Calculated properties

bare rutile SnO2(110), etch step Cl2(g) → Cl (on 1 O) + Cl (on 1 Sn) (Cl2 breaking its Cl-Cl bond), 1.29 nm² cell / transition-state theory on rev-vdW-DF2//r²SCAN+rVV10 (remark: not checked against measurements; sensitive to the slab's thickness) / log10 of the forward rate constant (s⁻¹) at 25 °C, starting from the adsorbed reactant: 10.2 / log10 of the forward rate constant (s⁻¹) at 250 °C, starting from the adsorbed reactant: 11.1 / log10 of the forward rate constant (s⁻¹) at 600 °C, starting from the adsorbed reactant: 11.5
H-terminated Si(111) (one H per surface Si atom), reaction Si-H* + ZrCl4 → Si-ZrCl3* + HCl (ligand exchange on a hydrogen-ended surface), cell area 1.15 nm² / transition-state theory on r²SCAN+rVV10 (remark: not checked against measurements) / log_10 k(300 °C) for barrier crossing by the adsorbed reactant (k in s⁻¹): -4.5 / log_10 k(400 °C) for barrier crossing by the adsorbed reactant (k in s⁻¹): -2.0
α-cristobalite SiO2(101) with 4.9 ≡Si-OH per nm² (one OH per surface Si bearing it), etch step (*O)2(*S)SiF + HF(g) + HF(g) → (*O)(*S)SiF2 + *OH + HF(g) (HF breaking the Si-O back bond, with a second HF as the proton's relay; S in place of one of the site's O neighbours), 1.63 nm² supercell / transition-state theory on r²SCAN+rVV10 (remark: this method missed its lab check on barriers; a higher saddle may lie on the way) / base-10 logarithm of the forward rate constant in s⁻¹ at 25 °C, with the adsorbed state as the initial state: -14.4 / base-10 logarithm of the forward rate constant in s⁻¹ at 250 °C, with the adsorbed state as the initial state: -3.2 / base-10 logarithm of the forward rate constant in s⁻¹ at 600 °C, with the adsorbed state as the initial state: 2.7
hydroxylated α-Al2O3(0001) surface (15.3 bridging OH nm⁻²), reaction O-H* + O-SiHCl2* → (O)2SiHCl* + HCl (later ligand exchange; following O-H* + SiHCl3 → O-SiHCl2* + HCl; the grafted Si is bonded to one O of the surface), 1.37 nm² supercell / transition-state theory on RPBE//r²SCAN+rVV10 (remark: r2SCAN+rVV10 missed its lab check on barriers; the products lie above the transition state) / log₁₀ of the first-order rate constant for barrier crossing at 100 °C, in s⁻¹: 5.6 / log₁₀ of the first-order rate constant for barrier crossing at 200 °C, in s⁻¹: 7.0 / log₁₀ of the first-order rate constant for barrier crossing at 300 °C, in s⁻¹: 7.9 / log₁₀ of the first-order rate constant for barrier crossing at 400 °C, in s⁻¹: 8.6
clean ruthenium (0001) surface, reaction Ti(NMe2)3* → Ti(NMe2)2* + NMe2* (further dissociation; following Ti(NMe2)4 → Ti(NMe2)3* + NMe2*; the grafted Ti is bonded to three Ru of the surface), 1.01 nm² supercell / transition-state theory on rev-vdW-DF2//r²SCAN+rVV10 (remark: not checked against measurements) / log₁₀ of the first-order rate constant for barrier crossing at 100 °C, in s⁻¹: 4.3 / log₁₀ of the first-order rate constant for barrier crossing at 200 °C, in s⁻¹: 6.1 / log₁₀ of the first-order rate constant for barrier crossing at 300 °C, in s⁻¹: 7.3 / log₁₀ of the first-order rate constant for barrier crossing at 400 °C, in s⁻¹: 8.2
otherwise H-covered 4H-SiC(11-20), reaction NH3(g) → NH2* + H* (dissociative adsorption; NH2 goes to the Si atom and H to the C atom) at two bonded surface atoms (bare Si and bare C), 1.07 nm² cell / transition-state theory on r²SCAN+rVV10 (remark: this method missed its lab check on barriers) / base-10 logarithm of the rate constant (s⁻¹) at 1100 °C, with the adsorbed state as the initial state: 11.3 / base-10 logarithm of the rate constant (s⁻¹) at 1350 °C, with the adsorbed state as the initial state: 11.5 / base-10 logarithm of the rate constant (s⁻¹) at 1600 °C, with the adsorbed state as the initial state: 11.7
otherwise clean Ge(001)-2×1, strained by −3.0% in its plane, reaction H* + H* → H2(g) (recombinative desorption) at neighbouring atoms of two dimers in one row (Ge-H and Ge-H), 2.41 nm² cell / transition-state theory on rev-vdW-DF2//r²SCAN+rVV10 (remark: r2SCAN+rVV10 missed its lab check on barriers; a state with two lone dangling bonds may have a lower, spin-polarized form) / log₁₀ of the first-order rate constant for barrier crossing at 300 °C, in s⁻¹: 6.1 / log₁₀ of the first-order rate constant for barrier crossing at 400 °C, in s⁻¹: 7.3 / log₁₀ of the first-order rate constant for barrier crossing at 500 °C, in s⁻¹: 8.2
Ir(111) with 3.9 F/nm² on the terrace, etch step *IrF4 + *F → IrF5(g) (the Ir is an adatom, and takes F from the terrace), 1.02 nm² supercell / transition-state theory on rev-vdW-DF2//r²SCAN+rVV10 (remark: not checked against measurements; the products lie above the transition state) / log10 of the barrier-crossing rate constant in s⁻¹ at 25 °C: 1.2 / log10 of the barrier-crossing rate constant in s⁻¹ at 250 °C: 6.3 / log10 of the barrier-crossing rate constant in s⁻¹ at 600 °C: 9.0
clean (100) surface of TiN, reaction SiMe3Cl → SiMe3* + Cl* (dissociative adsorption), 1.16 nm² supercell / transition-state theory on r²SCAN+rVV10 (remark: this method missed its lab check on barriers; its electronic state is in doubt) / base-10 logarithm of the rate constant (s⁻¹) at 100 °C, with the adsorbed state as the initial state: 1.6 / base-10 logarithm of the rate constant (s⁻¹) at 200 °C, with the adsorbed state as the initial state: 4.0 / base-10 logarithm of the rate constant (s⁻¹) at 300 °C, with the adsorbed state as the initial state: 5.6 / base-10 logarithm of the rate constant (s⁻¹) at 400 °C, with the adsorbed state as the initial state: 6.7
(100) crystal plane of beta-phase ZrF4, as a surface, ligand transfer F* + Hhfac → hfac* + HF, which hands hfac to a top Zr atom (originally bonded to 6 F), 1.54 nm² supercell / transition-state theory on ωB97M-V//r²SCAN+rVV10 (remark: r2SCAN+rVV10 missed its lab check on barriers; the products lie above the transition state) / base-10 logarithm of the forward rate constant in s⁻¹ at 150 °C, with the adsorbed state as the initial state: 6.2 / base-10 logarithm of the forward rate constant in s⁻¹ at 250 °C, with the adsorbed state as the initial state: 7.5 / base-10 logarithm of the forward rate constant in s⁻¹ at 350 °C, with the adsorbed state as the initial state: 8.3
β-Si3N4(0001) facet functionalized with F at 6.0/nm² and NH at 6.0/nm², ligand transfer F* + Sn(acac)2 → acac* + SnF(acac), which hands acac to a top Si atom (originally bonded to 3 N and 1 F), 1.50 nm² supercell / transition-state theory on ωB97M-V//r²SCAN+rVV10 (remark: r2SCAN+rVV10 missed its lab check on barriers; a lower path may exist) / base-10 logarithm of the forward rate constant in s⁻¹ at 150 °C, with the adsorbed state as the initial state: -9.6 / base-10 logarithm of the forward rate constant in s⁻¹ at 250 °C, with the adsorbed state as the initial state: -5.3 / base-10 logarithm of the forward rate constant in s⁻¹ at 350 °C, with the adsorbed state as the initial state: -2.3
otherwise clean silicon (001)-(2×1) surface whose top atomic layer is germanium, reaction C2H5* → H* + C2H4(g) (β-hydride elimination; the group's β H atom goes to a surface Ge atom that is two bonds from its site) at the two atoms of one dimer (Ge-C2H5 and Ge-H), 2.36 nm² supercell / transition-state theory on r²SCAN+rVV10 (remark: not checked against measurements; a spin crossing wasn't calculated; a state with two lone dangling bonds may have a lower, spin-polarized form; the products lie above the transition state) / log₁₀ of the first-order rate constant for barrier crossing at 400 °C, in s⁻¹: 0.9 / log₁₀ of the first-order rate constant for barrier crossing at 600 °C, in s⁻¹: 3.8 / log₁₀ of the first-order rate constant for barrier crossing at 800 °C, in s⁻¹: 5.6 / log₁₀ of the first-order rate constant for barrier crossing at 1000 °C, in s⁻¹: 6.9